formula  space group  case  theory  result
Ti3Ta2NbMn6Ge5Si  Amm2  -  DFT-r2SCAN  formation energy -0.51 eV/atom
Ni2HfO4  P2/c  -  r2SCAN+U  formation energy -2.34 eV/atom
Na3Sr5Nb4V4O24  C2  (22-1) surface plane  DFT-r2SCAN  specific surface energy 1.11 J/m²
Zn2InO4  P-1  -  r2SCAN+rVV10  V/N 12.7 Å3/atom
Sr2CaH6  Pnma  -  r2SCAN, from the elastic constants  longitudinal sound velocity v_l (polycrystalline average) 5.17 km s⁻¹; v_t (polycrystal) 3.08 km s⁻¹; elastic Debye temperature 423 K
MnGe2  I4/mcm  (110) surface plane  DFT-r2SCAN  specific surface energy 0.99 J/m²
U2Re3Si  P6_3/mmc  -  DFT-r2SCAN  V/N 17.4 Å3/atom
MgHfZn2  R3m  -  DFT-r2SCAN  mass per unit volume 7.81 g/cc; ΔE vs. competing phases 75 meV atom⁻¹; cohesive energy (E_coh) 2.89 eV/atom; total density of states (TDOS) at E_F 0.47 per eV per atom
InGaSe  P-3m1  -  r2SCAN+rVV10  V/N 25.2 Å3/atom
FeRu3  P-6m2  -  DFT-r2SCAN  largest site-resolved magnetic moment 2.88 Bohr magnetons; magnetization 0.00 T; Fermi-level spin polarization magnitude 0.00 %; FM stabilisation energy against the most favourable competing order -109 meV per magnetic atom
CaNb4Pd2  P4/mmm  -  DFT-r2SCAN  net magnetization 0.00 μB/atom
MoCrB4  R3m  -  DFT-r2SCAN  Allen-Dynes logarithmic average frequency ω_ln calculated with the r2SCAN functional 38.4 meV; λ_L (clean limit, r2SCAN) 44 nm; coherence length ξ of the defect-free superconductor calculated with the r2SCAN functional 4126 nm; electron–phonon coupling constant times mean square phonon energy in r2SCAN 774 meV²